Computed values

formula  case  functional  result
chlorine–vanadium neutral-atom pair in isolation  spin-polarized (unrestricted), lowest state found  scalar-relativistic r²SCAN  ⟨S^2⟩ at 1.1 Å separation 12; ⟨S^2⟩ at 1.2 Å separation 1.00; ⟨S^2⟩ at 1.3 Å separation 1.00; ⟨S^2⟩ at 1.4 Å separation 1.00; ⟨S^2⟩ at 1.5 Å separation 6.01; ⟨S^2⟩ at 1.6 Å separation 6.02
sodium–phosphorus neutral-atom pair in isolation  spin-polarized (unrestricted), lowest state found  scalar-relativistic r²SCAN  ⟨S^2⟩ at 0.8 Å separation 0.00; ⟨S^2⟩ at 0.9 Å separation 0.00; ⟨S^2⟩ at 1 Å separation 0.00; ⟨S^2⟩ at 1.1 Å separation 0.00; ⟨S^2⟩ at 1.2 Å separation 0.00; ⟨S^2⟩ at 1.3 Å separation 0.00
carbon–selenium neutral-atom pair in isolation  spin-polarized (unrestricted), lowest state found  scalar-relativistic r²SCAN  ⟨S^2⟩ at 0.9 Å separation 0.00; ⟨S^2⟩ at 1 Å separation 0.00; ⟨S^2⟩ at 1.1 Å separation 0.00; ⟨S^2⟩ at 1.2 Å separation 0.00; ⟨S^2⟩ at 1.3 Å separation 0.00; ⟨S^2⟩ at 1.4 Å separation 0.00
ruthenium–cadmium neutral-atom pair in isolation  spin-polarized (unrestricted), lowest state found  scalar-relativistic r²SCAN  ⟨S^2⟩ at 1.4 Å separation 0.00; ⟨S^2⟩ at 1.5 Å separation 0.00; ⟨S^2⟩ at 1.6 Å separation 2.03; ⟨S^2⟩ at 1.8 Å separation 2.03; ⟨S^2⟩ at 2 Å separation 2.03; ⟨S^2⟩ at 2.2 Å separation 6.04